Computed values

Task: estimate the HSE06 on r²SCAN geometries result for a Ga atom (bonded to 4 O; 3.91 Å from the defect) at an O vacancy (charge +2; the missing O was bonded to 2 In and 2 Zn; nearest metals Zn at 2.2 Å, In at 2.3 Å, In at 2.4 Å, Zn at 2.5 Å and Zn at 3.4 Å) in amorphous form of InGaZnO₄ (remark: such values missed their lab check; a learned potential made the glass).
Answer: NQCC C_Q for Ga-71 19.8 MHz